Calculated properties

compound, space group, functional, remark, result
trigonal MgMnO₆Sb, No. 163, r2SCAN meta-GGA, -, average spin moment per Mn atom including induced moments 1.99 μB
triclinic VO(SeO₃)·H₂O, No. 2, r²SCAN+U+rVV10, "Some of its fitted couplings may be false, so none of these values can be relied on", average spin moment per V atom including induced moments 1 μB